[r²SCAN0] YLuTa2O8 (P2) (remark: doubtful: it includes the strain energy of another functional's geometry): alloy formation enthalpy from the P2/c parent compounds YTaO4 and LuTaO4 = 0.069 meV atom⁻¹